First-principles data

Formula  Case  Functional  Remark  Result
5-layer stack of H-MoTe2 in AbA BcB AbA CaC AbA stacking  sites lettered from the bottom, anions in capitals  r²SCAN+rVV10  not checked against measurements  mean electrostatic potential at layer 2's atoms minus layer 1's (from the bottom) -41.7 mV; electron transfer upward from layer 1 to layer 2 1.43 ×10¹² cm⁻²; mean electrostatic potential at layer 3's atoms minus layer 2's (from the bottom) 50.4 mV; electron transfer upward from layer 2 to layer 3 -1.57 ×10¹² cm⁻²; mean electrostatic potential at layer 4's atoms minus layer 3's (from the bottom) 50.9 mV; electron transfer upward from layer 3 to layer 4 -1.59 ×10¹² cm⁻²
a 5-layer stack of InSe in AbbA BccB CaaC BccB CaaC stacking  sites lettered from the bottom, anions in capitals  LDA  not checked against measurements  mean electrostatic potential at layer 2's atoms minus layer 1's (from the bottom) 6.8 mV; mean electrostatic potential at layer 3's atoms minus layer 2's (from the bottom) -11.5 mV; mean electrostatic potential at layer 4's atoms minus layer 3's (from the bottom) 17.9 mV; mean electrostatic potential at layer 5's atoms minus layer 4's (from the bottom) -37.1 mV
6-layer stack of BN in Ab Bc Ca Ab Ca Bc stacking  sites lettered from the bottom, anions in capitals  rev-vdW-DF2 with spin-orbit coupling  not checked against measurements  mean electrostatic potential at layer 2's atoms minus layer 1's (from the bottom) 163.0 mV; mean electrostatic potential at layer 3's atoms minus layer 2's (from the bottom) 143.3 mV; mean electrostatic potential at layer 4's atoms minus layer 3's (from the bottom) 136.0 mV; mean electrostatic potential at layer 5's atoms minus layer 4's (from the bottom) -137.4 mV; mean electrostatic potential at layer 6's atoms minus layer 5's (from the bottom) -163.0 mV
a 4-layer stack of GaSe in AbbA CaaC AccA CbbC stacking  sites lettered from the bottom, anions in capitals  r²SCAN+rVV10  not checked against measurements  mean electrostatic potential at layer 2's atoms minus layer 1's (from the bottom) 25.6 mV; electron transfer upward from layer 1 to layer 2 -0.72 ×10¹² cm⁻²; mean electrostatic potential at layer 3's atoms minus layer 2's (from the bottom) 0.0 mV; electron transfer upward from layer 2 to layer 3 0.00 ×10¹² cm⁻²; mean electrostatic potential at layer 4's atoms minus layer 3's (from the bottom) -25.6 mV; electron transfer upward from layer 3 to layer 4 0.72 ×10¹² cm⁻²